Computed values

According to DFT (LDA), the (11-20) surface of HfN (P63/mmc) (9.4 Å film) (remark: doubtful: it includes the strain energy of another functional's geometry) has a surface energy of 3.09 J/m². According to AM05, the (100) facet of Al2GaP2N (Imm2) (5.4 Å thick film) (remark: doubtful: it includes the strain energy of another functional's geometry) has a surface energy of 1.08 J/m². According to DFT-PBEsol, the (001) facet of α-Co2Si (13.9 Å thick film) has a surface energy of 2.65 J/m². At the DFT-PBEsol level, the (010) surface of TiTaSi4 (Amm2) (7.1 Å film) shows a surface energy of 2.02 J/m². According to PBE+D3(BJ), the (100) facet of Ga3N2As (I-4m2) (7.0 Å thick film) (remark: doubtful: it includes the strain energy of another functional's geometry) has a surface energy of 0.99 J/m². At the PET-OMat-S (machine-learned potential) level, the (110) facet of Al2CuAg (P4mm) (7.9 Å thick film) shows a surface energy of 0.99 J/m². At the PET-OMat-S (machine-learned potential) level, the (010) facet of ordered In0.5Al0.5Sb (Cm) (5.7 Å thick film) shows a surface energy of 0.13 J/m². According to DFT (r2SCAN), the (0001) surface of ReRu3 (P63/mmc) (4.3 Å film) (remark: doubtful: it includes the strain energy of another functional's geometry) has a surface energy of 2.73 J/m².